{"compound": "monoclinic hafnium dioxide", "space_group": "P2_1/c, monoclinic", "system": "point defect Rh_i, spin magnetic moments of 0 and 1 μB in charge states +3 and +2, respectively", "method": "HISS", "remark": "a lower electronic state was found; an unsure charge correction; the host also self-traps holes; such values missed their lab check", "vertical absorption energy for exciting a valence band electron to the defect at charge +3 [eV]": 4.17}